First-principles data

third TS of aqueous Si–N bond scission by H2SO4 in Si(NH2)3-N(SiH3)2 (a molecular model of silicon nitride), 3 further explicit waters, etchant at 1 mol/L, its parts already together, associative path; at this point: H transfer; B3LYP-D4/C-PCM; distance between the central Si and the leaving N: 1.744 angstrom; modulus of the imaginary frequency ωi: 870 cm-1
intermediate in the aqueous cleavage of the Si-N bond of SiH3-NHSiH3 (a cluster model of hydrogen-rich nitride or polysilazane) by HF with H3O⁺, 3 further explicit waters, etchant at 1 mol/L, its parts already together, associative path; at this point: adduct; B3LYP-D4/C-PCM; distance between the central Si and the leaving N: 2.153 angstrom; silicon–fluorine distance in the new bond: 1.736 angstrom; angle θ between the newly formed bond and the bond to the leaving group (LG): 179 °
fourth transition state in the aqueous cleavage of the Si-N bond of Si(NH2)(OH)2-NH2 (a cluster model of silicon nitride) by HF with H3O⁺, 3 further explicit waters, etchant at 1 mol/L, its parts already together, associative path; at this point: Si-O breaks; B3LYP-D4/C-PCM; distance between the central Si and the leaving N: 1.927 angstrom; modulus of the imaginary frequency ωi: 79 cm-1
Si(NH2)(OH)2-NHSiH3 (silicon nitride cluster model) + HF in water at the first intermediate of Si-N cleavage, 3 further explicit waters, etchant at 1 mol/L, associative path; at this point: adduct; B3LYP-D4/C-PCM; distance between the central Si and the leaving N: 1.727 angstrom; silicon–fluorine distance in the new bond: 1.722 angstrom; angle θ between the newly formed bond and the bond to the leaving group (LG): 91 °
first intermediate in the aqueous cleavage of the Si-N bond of Si(NH2)2-NH in the ring Si(NH2)2NH(SiH2NH) (a cluster model of silicon nitride) by water, 3 further explicit waters, in pure water, associative path; at this point: adduct; B3LYP-D4/C-PCM; distance between the central Si and the leaving N: 1.879 angstrom; silicon–oxygen distance in the new bond: 1.684 angstrom; angle θ between the newly formed bond and the bond to the leaving group (LG): 99 °
second saddle point on the pathway for aqueous-phase Si–N cleavage by HF in a Si(OH)3–NHSi(OH)3 cluster representing silicon nitride, 3 further explicit waters, etchant at 1 mol/L, associative path; at this point: Si-N breaks; B3LYP-D4/C-PCM; distance between the central Si and the leaving N: 2.414 angstrom; modulus of the imaginary frequency ωi: 141 cm-1
the fourth intermediate in the aqueous cleavage of the Si-N bond of Si(NH2)2F-N(SiH3)2 (a cluster model of silicon nitride) by H3PO4, 3 further explicit waters, etchant at 1 mol/L, associative path; at this point: adduct; B3LYP-D4/C-PCM; distance between the central Si and the leaving N: 1.824 angstrom
intermediate in the aqueous cleavage of the Si-N bond of Si(NH2)3-NH2 (a cluster model of silicon nitride) by acetic acid, 3 further explicit waters, etchant at 1 mol/L, associative path; at this point: adduct; B3LYP-D4/C-PCM; distance between the central Si and the leaving N: 2.000 angstrom; silicon–oxygen distance in the new bond: 1.841 angstrom; angle θ between the newly formed bond and the bond to the leaving group (LG): 176 °
the third intermediate in the aqueous cleavage of the Si-N bond of Si(NH2)2F-NHSiH3 (a cluster model of silicon nitride) by water, 2 further explicit waters, in pure water, associative path; at this point: adduct; B3LYP-D4/C-PCM; distance between the central Si and the leaving N: 1.965 angstrom; silicon–oxygen distance in the new bond: 1.640 angstrom; angle θ between the newly formed bond and the bond to the leaving group (LG): 93 °
gas-phase reaction Si(CH3)3(N(CH3)2) + SiH(OSiH3)3 → Si(CH3)3(Si(OSiH3)3) + HN(CH3)2, second reactant: a molecular model of a hydride; surface modeled: silica; ωB97X-D3(BJ); first reactant's reacting Si–N bond length: 1.74 angstrom; Mayer bond order (MBO) of the reactive Si–N bond in the first reactant: 1.07; Si Hirshfeld charge (first reactant): 0.41 e; bond distance d(H–Si) (reactant 2, reacting bond): 1.47 angstrom; Mayer bond order (MBO) of the reactive H–Si bond in the second reactant: 0.97
sixth transition state in the aqueous cleavage of the Si-N bond of Si(NH2)2(OH)-NHSiH3 (a cluster model of silicon nitride) by H2SO4, 3 further explicit waters, etchant at 1 mol/L, its parts already together, associative path; at this point: Si-N breaks; B3LYP-D4/C-PCM; distance between the central Si and the leaving N: 2.763 angstrom; modulus of the imaginary frequency ωi: 101 cm-1
seventh intermediate in the aqueous cleavage of the Si-N bond of Si(NH2)3-NH2 (a cluster model of silicon nitride) by water (helped by H2PO4⁻), 3 further explicit waters, etchant at 1 mol/L, associative path; at this point: adduct; B3LYP-D4/C-PCM; distance between the central Si and the leaving N: 1.996 angstrom; silicon–oxygen distance in the new bond: 1.660 angstrom; angle θ between the newly formed bond and the bond to the leaving group (LG): 88 °
Si(NHSiH3)(NH2)2-NH2 in an aqueous medium, unreacted, with the bond to be attacked shown as a dash; B3LYP-D4/C-PCM; distance between the central Si and the leaving N: 1.720 angstrom
intermediate in the aqueous cleavage of the Si-N bond of Si(NH2)3-N(SiH3)2 (a cluster model of silicon nitride) by F⁻, 3 further explicit waters, etchant at 1 mol/L, associative path; at this point: adduct; B3LYP-D4/C-PCM; distance between the central Si and the leaving N: 1.793 angstrom; silicon–fluorine distance in the new bond: 1.809 angstrom; angle θ between the newly formed bond and the bond to the leaving group (LG): 87 °
gaseous Si(NH2)(NMe2), name: amido(dimethylamido)silicon; ωB97X-D3(BJ); distance from central Si to ligand N: 1.722 angstrom; N–Si–N angle: 103 °
2nd Si-N hydrolysis intermediate (Si nitride model cluster: Si(NH2)2(OH)-NHSiH3, assisting species: H3PO4, solvent: water), 3 further explicit waters, etchant at 1 mol/L, associative path; at this point: adduct; B3LYP-D4/C-PCM; distance between the central Si and the leaving N: 1.724 angstrom
fourth transition state in the aqueous cleavage of the Si-N bond of Si(NH2)3-N(SiH3)2 (a cluster model of silicon nitride) by water (helped by HF), 3 further explicit waters, etchant at 1 mol/L, associative path; at this point: Si-O forms; B3LYP-D4/C-PCM; distance between the central Si and the leaving N: 1.786 angstrom; modulus of the imaginary frequency ωi: 110 cm-1; length of the partially formed Si-O bond: 2.330 angstrom; angle between the forming bond and the leaving-group bond: 172 °
third transition state in the aqueous cleavage of the Si-N bond of Si(NH2)3-NHSi(OH)3 (a cluster model of silicon nitride) by F⁻, 3 further explicit waters, etchant at 1 mol/L, associative path; at this point: H transfer; B3LYP-D4/C-PCM; distance between the central Si and the leaving N: 1.820 angstrom; modulus of the imaginary frequency ωi: 802 cm-1
the third transition state in the aqueous cleavage of the Si-N bond of Si(NH2)3-NHSiH3 (a cluster model of silicon nitride) by H2PO4⁻, 3 further explicit waters, etchant at 1 mol/L, associative path; at this point: Si-N breaks; B3LYP-D4/C-PCM; distance between the central Si and the leaving N: 2.704 angstrom; modulus of the imaginary frequency ωi: 106 cm-1
second intermediate in the aqueous cleavage of the Si-N bond of Si(NH2)2(OH)-NHSiH3 (a cluster model of silicon nitride) by water (helped by NH4⁺), 3 further explicit waters, etchant at 1 mol/L, associative path; at this point: adduct; B3LYP-D4/C-PCM; distance between the central Si and the leaving N: 2.000 angstrom
the second intermediate in the aqueous cleavage of the Si-N bond of Si(NH2)2F-NHSiH3 (a cluster model of silicon nitride) by HF, 1 further explicit water, etchant at 1 mol/L, associative path; at this point: adduct; B3LYP-D4/C-PCM; distance between the central Si and the leaving N: 2.058 angstrom
second transition state in the aqueous cleavage of the Si-N bond of SiF3-N(SiH3)2 (a cluster model of silicon nitride) by HF with H3PO4, 3 further explicit waters, etchant at 1 mol/L, its parts already together, associative path; at this point: 2 H transfers; B3LYP-D4/C-PCM; distance between the central Si and the leaving N: 1.800 angstrom; modulus of the imaginary frequency ωi: 911 cm-1
the third transition state in the aqueous cleavage of the Si-N bond of Si(SiH3)(NH2)2-NHSiH3 (a cluster model of silicon-rich nitride) by F⁻, 3 further explicit waters, etchant at 1 mol/L, associative path; at this point: Si-N breaks; B3LYP-D4/C-PCM (remark: the vibrations don't confirm a saddle); distance between the central Si and the leaving N: 2.656 angstrom; modulus of the imaginary frequency ωi: 27 cm-1
third TS of OH⁻-induced Si–N bond scission in aqueous Si(OH)3-NHSiF3 (a molecular model of silicon nitride), 3 further explicit waters, etchant at 1 mol/L, associative path; at this point: Si-N breaks; B3LYP-D4/C-PCM; distance between the central Si and the leaving N: 2.361 angstrom; modulus of the imaginary frequency ωi: 143 cm-1
third intermediate in the aqueous cleavage of the Si-N bond of Si(NH2)3-NHSiH3 (a cluster model of silicon nitride) by HF with HCl, 3 further explicit waters, etchant at 1 mol/L, its parts already together, associative path; at this point: adduct; B3LYP-D4/C-PCM; distance between the central Si and the leaving N: 1.781 angstrom
transition state of the gas-phase reaction Si(CH3)2(N(CH3)2)2 + Si(OH)(CH3)(OSiH3)2 → Si(CH3)(OSiH3)2(OSi(CH3)2(N(CH3)2)) + HN(CH3)2, singlet path; second reactant: a molecular model of a silanol beside a methyl; surface modeled: a low-k organosilicate; ωB97X-D3(BJ); d(Si–N) of the breaking bond: 1.92 angstrom; MBO(Si–N) for the breaking bond: 0.72; d(H–O) of the breaking bond: 1.65 angstrom; MBO(H–O) for the breaking bond: 0.12; r_Si–O (forming bond): 2.30 angstrom; MBO of the forming Si–O bond: 0.29
first transition state in the aqueous cleavage of the Si-N bond of Si(OH)2-NH in the ring Si(OH)2NH(SiH2NH)3 (a cluster model of silicon nitride) by acid hydrolysis with H3O⁺, 3 further explicit waters, etchant at 1 mol/L, associative path; at this point: Si-O forms; B3LYP-D4/C-PCM; distance between the central Si and the leaving N: 1.887 angstrom; modulus of the imaginary frequency ωi: 121 cm-1; length of the partially formed Si-O bond: 2.346 angstrom; angle between the forming bond and the leaving-group bond: 175 °
the first transition state in the aqueous cleavage of the Si-N bond of Si(OH)F2-NHSiH3 (a cluster model of silicon nitride) by HF2⁻, 3 further explicit waters, etchant at 1 mol/L, associative path; at this point: Si-F forms; B3LYP-D4/C-PCM; distance between the central Si and the leaving N: 1.697 angstrom; modulus of the imaginary frequency ωi: 141 cm-1; length of the partially formed Si-F bond: 2.343 angstrom; angle between the forming bond and the leaving-group bond: 80 °
Si(NH2)2(OH)-N(SiH3)2 (silicon nitride cluster model) + H3PO4 in water at the first intermediate of Si-N cleavage, 3 further explicit waters, etchant at 1 mol/L, associative path; at this point: adduct; B3LYP-D4/C-PCM; distance between the central Si and the leaving N: 1.750 angstrom
second intermediate in the aqueous cleavage of the Si-N bond of Si(OH)2-NH in the ring Si(OH)2NH(SiH2NH)2 (a cluster model of silicon nitride) by H3PO4, 3 further explicit waters, etchant at 1 mol/L, associative path; at this point: adduct; B3LYP-D4/C-PCM; distance between the central Si and the leaving N: 2.036 angstrom
TS1 for Si–N bond cleavage in Si(NHSiH3)2(NH2)–NHSiH3 (silicon nitride cluster model) by HF2⁻ in water, 3 further explicit waters, etchant at 1 mol/L, associative path; at this point: Si-F forms; B3LYP-D4/C-PCM; distance between the central Si and the leaving N: 1.707 angstrom; modulus of the imaginary frequency ωi: 92 cm-1; length of the partially formed Si-F bond: 2.389 angstrom; angle between the forming bond and the leaving-group bond: 77 °
first transition state in the aqueous cleavage of the Si-N bond of Si(NH2)2F-NHSiH3 (a cluster model of silicon nitride) by NH2OH (by its O), 3 further explicit waters, etchant at 1 mol/L, associative path; at this point: Si-O forms; B3LYP-D4/C-PCM; distance between the central Si and the leaving N: 1.708 angstrom; modulus of the imaginary frequency ωi: 72 cm-1; length of the partially formed Si-O bond: 2.800 angstrom; angle between the forming bond and the leaving-group bond: 80 °